the reaction NiCp2(g) + 4 SiH3Cl(g) → NiSi2(s) + 2 CpH(g) + 2 SiCl2(g) + 5 H2(g) was studied in r2SCAN+rVV10//rev-vdW-DF2 (remark: this method missed its lab check, putting depositions too far uphill), where its electronic reaction energy equals 1.36 eV, its reaction free energy with each gas at 1 bar (200 °C) equals -1.06 eV, its reaction free energy with each gas at 1 bar (300 °C) equals -1.54 eV and its reaction free energy with each gas at 1 bar (400 °C) equals -2.01 eV.
Within ωB97X-D3(BJ), gaseous MoBr2(CO)3⁻ (doublet, anion of: dibromotricarbonylmolybdenum) is found to have a Hirshfeld charge on the Mo atom of 0.29 e, a least positive Hirshfeld charge on one Br atom of -0.40 e, a most positive Hirshfeld charge on one Br atom of -0.37 e, a least positive Hirshfeld charge on one carbonyl ligand of -0.19 e, a most positive Hirshfeld charge on one carbonyl ligand of -0.16 e and a Hirshfeld spin population on the Mo atom of 0.55.
Within transition-state theory with Eckart tunneling on ωB97M-V//ωB97X-D3(BJ), the gas-phase reaction MoCl5 + Si(OH)(OSiH3)3 → Mo(OSi(OSiH3)3)Cl4 + HCl (second reactant: a molecular model of a lone silanol; surface modeled: silica) (remark: not checked against measurements) is found to have a log10 of the rate constant in cm³ molecule⁻¹ s⁻¹ (100 °C, high-pressure limit) of -17.2, a log10 of the rate constant in cm³ molecule⁻¹ s⁻¹ (200 °C, high-pressure limit) of -17.2, a log10 of the rate constant in cm³ molecule⁻¹ s⁻¹ (300 °C, high-pressure limit) of -17.1 and a log10 of the rate constant in cm³ molecule⁻¹ s⁻¹ (400 °C, high-pressure limit) of -17.0.
the EI fragmentation Co(CO)2(NO)(OH2) + e⁻ → [NO]⁺ + Co(CO)2(OH2) + 2e⁻ (gas phase) was studied in B2GP-PLYP-D3(BJ)//ωB97X-D3(BJ) (remark: not checked against measurements; spin-contaminated), where its thermochemical threshold energy at 0 K equals 11.39 eV.
Within r2SCAN on r2SCAN+rVV10 geometries, a surface Al atom (bonded to 6 Ni and 2 Al, and to Cl of the adsorbate; 0.2 Å above the adsorbate-free surface's top heavy atom; one of 2 alike) beside intact adsorbed AlMeCl2 on NiAl(110) (clean surface) (coverage 1.08 per nm²) is found to have a Bader charge of Al (ground state) of 1.72 e and a Bader charge of Al (with the core hole, counting its charge) of 0.27 e.
The reaction O-H* + Si(OMe)4 → O-Si(OMe)3* + MeOH (first ligand exchange) on amorphous SiO2 with a surface OH concentration of 4.1 per nm² (1.45 nm² cell) was studied in r2SCAN+rVV10 (remark: one patch of a glass that a learned potential made), where its lower bound on the transition state's imaginary frequency equals 906 cm-1.
Within r2SCAN meta-GGA, a freestanding 1.15 nm thick membrane with (100) surface orientation, made of ZrN (Fm-3m) (5 atomic layers) (remark: this method missed its lab check on elements' work functions) is found to have a work function of 2.17 eV.
the gas-phase DEA pathway from AlH(NH2) to the fragment anion NH2⁻ and its neutral counterpart AlH was studied in B2GP-PLYP-D3(BJ)//ωB97X-D3(BJ) (remark: not checked against measurements), where its thermochemical threshold energy at 0 K equals 2.46 eV.
wurtzite GaN with Sc on 66.7% of the cation sites (stress-free, one quasi-random Sc32Ga16N48 cell, uniform polarization reversal through the layered hexagonal structure) was studied in r2SCAN meta-GGA, where its spontaneous polarization (half the charge switched along c) equals 42.2 μC/cm².
An O atom (bonded to 3 Ga at 1.95 to 2.06 Å) in amorphous Ga2O3 (defect-free, quenched sample 3) was studied in r2SCAN meta-GGA (remark: such values missed their lab check; a learned potential made the glass), where its quadrupole coupling C_Q of ¹⁷O equals 3.75 MHz and its field-gradient asymmetry η equals 0.76.
An ordered alloy with C substituting for 1 of 8 N atoms in AlN (P6_3mc) (wurtzite structure, neutral Al8N7C cell of symmetry Cm, in shear on (10-10) along [-12-10], other stresses relaxed) was studied in r2SCAN meta-GGA (remark: the cell distorts with no load, and only one orientation of that was followed), where its volume change (at 1.4% shear strain) equals 0.0 %, its volume change (at 3.5% shear strain) equals 0.0 %, its volume change (at 7% shear strain) equals -0.2 %, its volume change (at 10.5% shear strain) equals -0.4 %, its volume change (at 14% shear strain) equals -0.8 % and its volume change (at 17.5% shear strain) equals -1.4 %.
Within r2SCAN meta-GGA, the Cu dopant at a twin boundary on the (21-31) plane of hcp ruthenium (substituting for Ru, 1.07 solute atoms per nm²) is found to have a shortest Cu-Ru distance of 2.40 Å, a Bader charge of the Cu solute of 0.02 e and an expansion normal to the boundary, relative to the clean one of -0.03 Å.
Within DD-PBE0 on HSE06 geometries, the Ti_Hf defect in ordered Hf0.5Zr0.5O2 (Pc) (polar orthorhombic phase, Hf and Zr in alternate (001) planes, charge -2, spin 1, about C1 symmetry, nucleus: O with 2 Zr at 2.09 to 2.21 Å, 1 Hf at 2.13 Å and 1 Ti at 2.26 Å, 2.26 Å from the atom with the most spin) is found to have an isotropic ¹⁷O hyperfine coupling a of 0.73 MHz, an axial ¹⁷O hyperfine coupling b (A∥ = a + 2b) of -0.86 MHz, a quadrupole coupling eQVzz/h of ¹⁷O of -1.34 MHz and a net spin on the atom (in its Voronoi cell) of 0.036 electrons.
Within harmonic transition-state theory on optB88-vdW//rev-vdW-DF2, CH3CH2CH2CH3* dissociation to CH3CH2CH2CH2* + H* on the (110) face of the γ phase of TiAl, Al-terminated (remark: the same calculation in rev-vdW-DF2 missed its lab check on barriers; a lower minimum than the products' lies just after the saddle) is found to have a log10 of the backward rate constant in s⁻¹ (300 °C, per site at unit coverages) of 1.1.
Within r2SCAN meta-GGA, an interstitial O2 molecule in amorphous In-Zn oxide (In:Zn = 5:1) (charge 0, as a triplet O2 molecule, with O bonded to no metal, and O bonded to In at 2.46 Å) (remark: a learned potential made the glass) is found to have a O-O bond length of 1.217 Å, a highest harmonic wavenumber of the defect's atoms, with the host held of 1482 cm-1 and a mean Bader charge of that O of -0.07 e.
The reaction SiHCl3(g) → SiHCl2* + Cl* (dissociative adsorption; the two halves go to the two atoms of one dimer) at whichever two nearby dimer atoms give the lowest path (bare Si and bare Si) on clean Si(001) 2×1 surface, four-dimer cell (1.18 nm² cell) was studied in rev-vdW-DF2//r2SCAN+rVV10 (remark: r2SCAN+rVV10 missed its lab check on barriers), where its activation barrier (from the adsorbed state) equals 0.16 eV, its transition-state energy (relative to the separated reactants) equals -0.24 eV, its reverse barrier equals 2.06 eV and its overall barrier (largest rise from any state to a later one) equals 0.16 eV.
Within HSE06 on r2SCAN geometries, an O atom (bonded to 2 In and 1 Ga at 1.88 to 2.10 Å) in a-InGaZnO (In:Ga:Zn = 1:1:2) (defect-free, quenched sample 6) (remark: such values missed their lab check; a learned potential made the glass) is found to have a quadrupole coupling C_Q of ¹⁷O of 5.36 MHz.
Within r2SCAN on r2SCAN+rVV10 geometries, a surface Ti atom (bonded to H and 8 Si, and to C and Ga of the adsorbate; 0.1 Å above the adsorbate-free surface's top heavy atom) beside intact adsorbed GaMe3 on bare, unpassivated (001) surface of the C54 polymorph of TiSi2 (coverage 0.64 per nm²) (remark: the thin slab distorts; the surface is metastable, as it has a lower form; at best metastable, as a reacted form is lower) is found to have a Bader charge of Ti (ground state) of 1.29 e and a Bader charge of Ti (with the core hole, counting its charge) of 0.89 e.
An O atom (bonded to 2 Ga and 2 Zn; 2.96 Å from the defect) at an O vacancy (charge +2; the missing O was bonded to 2 Ga and 2 Zn; nearest metals Ga at 2.1 Å, Zn at 2.4 Å, Zn at 2.8 Å, Ga at 3.0 Å and Zn at 3.4 Å) in amorphous GaZnO_x (Ga/Zn = 1/2) was studied in LAK on r2SCAN geometries (remark: such values missed their lab check; a learned potential made the glass; includes a lasting rearrangement of the glass), where its quadrupole coupling C_Q of ¹⁷O equals -2.97 MHz.
tetragonal P42/nmc Hf0.5Zr0.5O2 with Ga substituting 12.5% of the cation sites and charge-compensating vacancies on 3.12% of the O sites (clamped to the polar phase's (001) plane at 0% biaxial strain, in its own lowest orientation, one quasi-random Hf14Zr14Ga4O62 cell) was studied in r2SCAN+rVV10 (remark: the tetragonal cell is distorted, and is tetragonal only on average), where its effective coordination number of Ga equals 4.2, its mean bond length of Ga equals 1.896 Å, its effective coordination number of Hf equals 6.4, its mean bond length of Hf equals 2.123 Å, its effective coordination number of Zr equals 6.6 and its mean bond length of Zr equals 2.148 Å.
The N_O defect in alpha-quartz GeO2 (in its lowest form at each charge) was studied in HSE06 hybrid DFT (remark: not checked against measurements), where its lowest principal value of the elastic dipole (positive if it expands the crystal) (charge -1, Fermi level at the valence band top) equals -1.7 eV, its middle principal value of the elastic dipole (positive if it expands the crystal) (charge -1, Fermi level at the valence band top) equals 0.6 eV and its highest principal value of the elastic dipole (positive if it expands the crystal) (charge -1, Fermi level at the valence band top) equals 2.0 eV.
Within r2SCAN + SOC, SrSn3 (R-3m) (r2SCAN structure) is found to have a mean Fermi velocity of 5.89 ×10⁵ m/s.
a Si dangling bond (backed by three O) near the interface of SiO2 on Si(001) (model 4) (3.8 Å into the amorphous SiO2 from interface 1) was studied in HSE06 hybrid DFT (remark: one site in one model; one charge is only metastable; this method missed its lab check), where its transition level above valence band of Si (+1/0) equals 1.26 eV, its transition level below conduction band of Si (+1/0) equals -0.13 eV, its transition level above valence band of amorphous SiO2 (+1/0) equals 4.74 eV, its transition level below conduction band of amorphous SiO2 (+1/0) equals 2.73 eV, its transition level above valence band of Si (0/-1) equals 2.09 eV and its transition level below conduction band of Si (0/-1) equals -0.96 eV.
a free pair of neutral beryllium and iodine atoms (lowest electronic state found, classical scattering by the repulsive part of the potential, by centre-of-mass energy) was studied in scalar-relativistic Hartree-Fock (remark: not checked against measurements; the basis may hold a barely bound electron too tightly), where its momentum-transfer cross section (at 3000 eV) equals 0.256 Å².